## β-silicon nitride, substitutional phosphorus impurity at the silicon site (PSi), net spin 0 μB at charge +1 and 1 μB at charge 0
r²SCAN results
remark: one charge is never the lowest (negative U); from an extrapolated curve; such values missed their lab check
lattice relaxation energy in charge state 0, starting from the relaxed structure of charge state +1: 1.19 eV
S$_{HR}$ in charge state 0, from the geometry of charge state +1: 20

## the Σ59 (7-13)[11-2] symmetric tilt grain boundary in diamond-cubic Si
HSE06 results
remark: not checked against measurements
separation work: 2.59 J m-2

## free pair of neutral silicon and gold atoms, lowest electronic state found, spin-unrestricted
scalar-relativistic r2SCAN results
difference between the numbers of majority- and minority-spin electrons at 2 Å: 1

## a-In-Ga-O (cation ratio In:Ga = 3:1), O atom (bonded to 2 In and 1 Ga; 3.54 Å from the defect) at interstitial H (charge -1; as a hydroxyl; nearest metals Ga at 2.4 Å, Ga at 2.5 Å, In at 2.7 Å, Ga at 2.8 Å and In at 3.0 Å)
HSE06 on r2SCAN geometries results
remark: such values missed their lab check; a learned potential made the glass; it may ionize in a larger cell; metals trap two of the electrons, and in HSE06 such forms are almost never as stable as charge +1; includes a lasting rearrangement of the glass
nuclear quadrupole coupling constant C_Q of ¹⁷O: 5.41 MHz

## [MoO$_{2}$(C$_{3}$H$_{2}$O$_{4}$)(OH)(H$_{2}$O)]⁻ dissolved in water, octahedral, singlet, ligand bound by 2 carboxyl O; ligand, in any protonation state: malonate
ωB97M-V/SMD//B3LYP-D4 with 12 explicit outer waters results
total IAO charge of the explicit outer hydration shell: -0.11 e

## O vacancy close to the Al$_{0.25}$Ga$_{0.75}$N(0001)/Al$_{2}$O$_{3}$ interface, 3.9 Å into the amorphous Al2O3 from interface 2, the N face, (000-1), of Al0.25Ga0.75N against Al2O3, at a site bonded to 4 Al
TASK results
remark: one site in one model; shallow levels aren't counted; a lower structure may be missing
stable charge state at the VBM of Al$_{0.25}$Ga$_{0.75}$N: 2 e
q (E$_{F}$ at Al$_{0.25}$Ga$_{0.75}$N CBM): 0.00 e

## polar orthorhombic (Pca21) ZrO2 with Be on 3.12% of the cation sites and compensating vacancies on 1.56% of the O sites, stress-free, one quasi-random Zr31BeO63 cell, single domain, axis 1 the long one and 3 along the polarization as counted from fluorite
r²SCAN results
remark: not checked against measurements
elastic stiffness constant C$_{11}$: 323 GPa
elastic stiffness constant C$_{22}$: 358 GPa
elastic stiffness constant C$_{33}$: 349 GPa
elastic stiffness constant C$_{23}$: 111 GPa
elastic stiffness constant C$_{13}$: 99 GPa
elastic stiffness constant C$_{12}$: 128 GPa

## [La(C$_{5}$H$_{7}$O$_{2}$)(H$_{2}$O)$_{7}$]2+ in water, tricapped trigonal prismatic, singlet, ligand bound by 2 carbonyl O; ligand, in any protonation state: acetylacetonate
B3LYP-D4/C-PCM with no outer waters results
harmonic wavenumber of the highest-frequency mode: 3845 cm^-1